Computed values

Task: estimate the HSE result for Ga2Se2S [Imm2, No. 44].
Answer: volume 24.7 Å³/atom

Q: What does r2SCAN+rVV10 give for LaCuP2 [P4/nmm]?
A: The spin polarisation of the current, negative for the minority spin is 0.0 %, the root-mean-square Fermi velocity is 9.43 10⁵ m/s, the lowest plasma frequency of any direction is 0.98 eV, the resistivity times mean free path is 20.6 10⁻¹⁶ Ω m², the resistivity times mean free path, along the best axis is 13.9 10⁻¹⁶ Ω m² and the resistivity times mean free path, along the worst axis is 420.9 10⁻¹⁶ Ω m².

Q: What does r²SCAN give for TiTaB [Cmcm]?
A: The volume is 13.1 Å³/atom.

Q: What does r²SCAN give for AlTc2ReTh2 [Cmcm, No. 63]?
A: The net magnetic moment is 0.00 μB/atom.

Task: estimate the r2SCAN, of the electrons alone, at long wavelengths result for La8CaBa3Se16 [P-4, No. 81].
Answer: birefringence 0.025 and refractive index 2.740

Q: What does r²SCAN give for WVCsO6 [Cm, No. 8]?
A: The static dielectric constant is 10.7.

Q: What does r2SCAN+rVV10 give for anti-Ruddlesden-Popper Na4OI2?
A: The net magnetic moment is 0.00 μB/atom.

Task: estimate the evGW0 from r2SCAN result for Ta4Sc2O2Se11 [P-1, No. 2].
Answer: least direct gap by evGW0 1.33 eV

Q: What does GGA-PBEsol give for Pd2Zn [I4/mmm]?
A: The phonon-limited resistivity at 300 K is 2.7 μΩ cm.

Q: What does r2SCAN, of the electrons alone give for HgTl2Br4 [Pbam, No. 55]?
A: The birefringence is 0.089 and the refractive index is 2.182.

Task: estimate the r²SCAN result for AlPd2Li [Fm-3m, No. 225].
Answer: net magnetic moment 0.00 μB/atom

Task: estimate the r2SCAN+D4 result for CuTaBr3Cl3 [R3].
Answer: volume 27.8 Å³/atom